| compound | symmetry | system | theory | remark | substitutional energy [eV] |
|---|---|---|---|---|---|
| TiGe₃Si₂N₈ | Pm | C_N (site 2 of 8), 1-in-24 replacement | r²SCAN | doubtful: it includes the strain energy of another functional's geometry | 3.35 |
| B₄N₃P | Cm | Si_B (next to 2 N), 1-in-16 replacement | r²SCAN | - | 5.02 |
| NaAgSc₂Te₂Se₂ | P4/mmm | Mg_Ag, 1-in-4 replacement | r²SCAN | doubtful: it includes the strain energy of another functional's geometry | -1.99 |
| ordered AlP₀.₅As₀.₅ | Cm | Ga_Al (next to 1 As and 3 P), in-plane biaxial strain of -3.6%, (112̄0) orientation (pseudocubic {110}), 1-in-18 substitution | LDA | doubtful: it includes the strain energy of another functional's geometry | 0.42 |
| V₆Ni₁₆Si₇ G-phase | - | Zn_Si (site 2 of 2), 1-in-7 replacement | PBE | - | 2.17 |
| S | P3₁21 | Sb_S, 1-in-27 replacement | AM05 | doubtful: it includes the strain energy of another functional's geometry | 0.64 |
| cubic VC | - | Zr_V, 1-in-16 replacement | optB88-vdW | doubtful: it includes the strain energy of another functional's geometry | 0.29 |
| Mg₄AlSb | R3̄m | Pb_Mg (10-fold site), 1-in-16 replacement | PBEsol | - | 0.34 |
| ZrTi2VC4 | Pmmm | Mn substituting for V, 1 in 4 | PBE | - | 1.67 |
| ZrTi3O8 | Pm | Ta substituting for Ti (site 3 of 3), 1 in 6 | LAK | doubtful: it includes the strain energy of another functional's geometry | 1.26 |
| fcc Rh | - | Pd_Rh, 1-in-27 replacement | PBEsol | - | 0.30 |
| Sc₂Ge₂Te₅ | P3̄m1 | Sb_Te (next to 6 Ge), 1-in-20 replacement | rev-vdW-DF2 | doubtful | 0.63 |
| ordered Hf₀.₂₅Zr₀.₇₅O₂ | I4̄2m | N_O (next to 1 Hf and 1 Zr), 1-in-16 replacement | r²SCAN | doubtful: it includes the strain energy of another functional's geometry | 5.66 |
| TiGaAl | I4̄m2 | Sn_Al (next to 8 Al and 4 Ti), 1-in-8 replacement | MACE-MPA-0 (machine-learned potential) | - | 1.03 |
| Sr2NiMoO6 | I4/m | In substituting for Ni, 1 in 4 | r²SCAN | doubtful: it includes the strain energy of another functional's geometry | 0.10 |
| lautite (CuAsS) | - | Co_Cu, 1-in-8 replacement | PBE | - | 0.43 |
| CdB₄Sn | Pmmm | Al_Cd, 1-in-4 replacement | r²SCAN | - | -0.60 |
| TiSSe | P3m1 | Cl_Se (site 3 of 3), 1-in-12 replacement | optB88-vdW | doubtful: it includes the strain energy of another functional's geometry | -1.19 |
| Pt3PdSi4 | Pm | Ni substituting for Pt (site 2 of 3), 1 in 12 | PBEsol | - | 0.34 |
| ordered Hf₀.₅Zr₀.₅N | P4/mmm | C_N (next to 2 Hf and 4 Zr), +1% (001) epitaxial strain, dopant fraction 1/16 | SevenNet-l3i5 (machine-learned potential) | - | 1.41 |
| YAlO3 | Imma | Zr substituting for Y, 1 in 8 | PBE | doubtful: it includes the strain energy of another functional's geometry | 2.88 |
| half-Heusler ScPtSb | F4̄3m | Ca_Sc, 1-in-16 replacement | PBEsol | doubtful | 0.71 |
| Pt₂AgZn | P4/mmm | Mg_Ag, 1-in-8 replacement | PET-MAD-S 1.6 (machine-learned potential) | - | -1.91 |
| Ge₅HfN₈ | Pm | C_N (site 1 of 8), 1-in-16 replacement | SevenNet-l3i5 (machine-learned potential) | - | 2.26 |
| Ga₄Al₃As₇ | Cm | Si_Al (site 2 of 3), 1-in-6 replacement | PET-MAD-S 1.6 (machine-learned potential) | - | 1.22 |
| ordered SnS₁.₅Se₀.₅ | P3m1 | Br_S (site 3 of 3), 1-in-12 replacement | PBE+D3(BJ) | - | -0.04 |
| 4H-ZnS | P6₃mc | In_Zn (site 1 of 2), 1-in-16 replacement | PBEsol | - | 1.98 |
| TaNbWSi₆ | P2 | Ga_Si (next to 1 Nb, 9 Si, 1 Ta and 3 W), 1-in-24 replacement | PBEsol | - | 0.41 |
| Mo₆C₅ | C2/m | P_C (site 2 of 3), 1-in-15 replacement | r²SCAN | - | 0.79 |
| ordered Ga₀.₅Al₀.₅As | P3m1 | Be_Al (site 3 of 3), 1-in-12 replacement | LDA | - | 1.03 |
| Sc4GaN5 | R-3m | In substituting for Ga, 1 in 4 | MACE-MPA-0 (machine-learned potential) | - | 0.91 |
| wurtzite GaAs | P6₃mc | Sc_Ga, 1-in-24 replacement | r2SCAN+rVV10 | doubtful: it includes the strain energy of another functional's geometry | -0.76 |